Task: estimate the LDA result for HfZr2TiO8 in C222, No. 21 (under biaxial strain of -1% in the (001) plane).
Answer: energy relative to the unstrained cell 1.635 meV/atom and mean in-plane stress, positive in tension -1.877 GPa

Q: What does GGA-PBE give for Ba6GeN2Te in P-6m2, No. 187 (under biaxial strain of +0.5% in the (0001) plane)?
A: The energy relative to the unstrained cell is 0.289 meV/atom and the mean in-plane stress, positive in tension is 0.302 GPa.

Q: What does PET-OMat-S (machine-learned potential) give for ZrVWC2 in R3m, No. 160 (+2.4% (0001) biaxial strain, out-of-plane dimension fixed)?
A: The energy relative to the unstrained cell is 20.72 meV/atom and the mean in-plane stress, positive in tension is 10.90 GPa.

Task: estimate the GGA-PBE result for HfZr3O8 in I-42m (-3.6% biaxial strain in the (001) plane).
Answer: energy relative to the unstrained cell 52.52 meV/atom and mean in-plane stress, positive in tension -21.29 GPa